DFT results

Cd3PbSn2Se4Te2 [C2, #5] by r2SCAN → formation energy -0.49 eV/atom